Computed values

DFT-PBEsol gives RuPt₁₂Pd₃ [P4/mmm, no. 123] a lattice constant a of 3.893 Å and a unit cell dimension c of 15.63 Å. hybrid DFT (HSE06) gives Sb at the Pb position in HPbOI [Pnma, no. 62] (x_Sb = 25%) a lattice constant a of 7.925 Å, a unit cell dimension b of 4.282 Å, a unit cell dimension c of 10.63 Å, an average distance from the dopant site to its 3 nearest neighbors of 2.219 Å and a change in average atomic volume of 0.505 %. DFT (r2SCAN) gives TiNb [I4/mmm, no. 139] a lattice constant a of 4.652 Å and a unit cell dimension c of 12.97 Å. hybrid DFT (HSE06) gives Bi at the S position in Cs₃KS₂ [P4̄m2, no. 115] (1 of 8 replaced) a lattice constant a of 5.751 Å, a unit cell dimension c of 8.162 Å, an average distance from the dopant site to its 8 nearest neighbors of 3.743 Å and a change in average atomic volume of 5.011 %. DFT (r2SCAN) gives Zr substituting for Hf in rock-salt HfN [Fm-3m] (1 in 27) a lattice constant a of 4.528 Å, an average distance from the dopant site to its 6 nearest neighbors of 2.303 Å and a change in average atomic volume of 0.177 %. DFT (r2SCAN) gives Heusler TiCo2Al [Fm-3m] a lattice constant a of 5.799 Å, a volumetric mass density of 6.563 g/cm³, an average nearest-neighbor distance of 2.511 Å and a minimum nearest-neighbour distance of 2.511 Å. When TiCo2Al (Fm-3m) is measured, a = 5.848 Å (L2_1). DFT (r2SCAN) gives Pd12NiSn3 [P4/mmm] a lattice constant a of 3.994 Å and a unit cell dimension c of 15.54 Å. DFT-PBEsol gives a (010)-oriented film of Cs₄RuO₄ (with a thickness of about 13 Å, orientation given in the ordered crystal's own axes) a lattice constant a of 6.633 Å, a unit cell dimension b of 10.29 Å, an average nearest-neighbor distance of 2.294 Å and a distance between the outermost atomic planes of 12.20 Å.